DFT results

Task: estimate the r²SCAN+U result for CrO6V2 (P42/mnm, No. 136).
Answer: solar absorptance α_s (opaque) 71 %, visible light transmittance of a 10 nm film 65 %, width of the energy range where the principal components of Re ε differ in sign 0.00 eV and mean interband ε″ (800–2500 nm) 12

Task: estimate the r²SCAN result for InScSr (P4/nmm, No. 129).
Answer: solar absorptance α_s (opaque) 52 %, visible light transmittance of a 10 nm film 31 %, width of the energy range where the principal components of Re ε differ in sign 0.00 eV and mean interband ε″ (800–2500 nm) 23